{"compound": "triclinic C₁₆H₁₅NO₃S₂", "space_group": "P-1", "method": "r2SCAN+rVV10", "⟨q_Bader⟩(C) [e]": 0.03, "⟨q_Bader⟩(H) [e]": 0.10, "⟨q_Bader⟩(O) [e]": -1.31, "⟨q_Bader⟩(N) [e]": -1.45, "⟨q_Bader⟩(S) [e]": 1.71}